* COS on trimethylsilylated α-cristobalite SiO₂(101) (2.4 OSiMe3 and 2.4 OH per nm²), coverage 0.61 per nm², reacted: C2H3SO (with CH3 from the surface, on Si): ωB97M-V//r2SCAN+rVV10 (remark: not checked against measurements; one of several forms of this termination; other products may be lower) reactive adsorption energy from the gas (negative if exothermic) -0.91 eV
* ClF₃ on Ru(0001) precovered with 0.25 ML O in hcp sites, (2×2) cell, coverage 0.99 per nm², reacted: split into Cl (on Ru) and 3 × F (on Ru), 3 Cl-F bonds opened: r2SCAN+rVV10 (remark: not checked against measurements; other products may be lower) reactive adsorption energy from the gas (negative if exothermic) -9.67 eV
* MeOH adsorbed on bare monoclinic HfO2(001), coverage 0.95 per nm², reacted: split into CH3O (on Hf) and H (on O), 1 O-H bond opened: ωB97M-V//r2SCAN+rVV10 (remark: the surface is metastable, as it has a lower form; other products may be lower) reactive adsorption energy from the gas (negative if exothermic) -2.82 eV
* HI adsorbed on clean Si(100)-(2×2), primitive cell, buckled dimers, coverage 0.85 per nm², reacted: split into I (on Si) and H (on Si), 1 I-H bond opened: r2SCAN+rVV10 (remark: this method missed its lab check; other products may be lower) reactive adsorption energy from the gas (negative if exothermic) -3.05 eV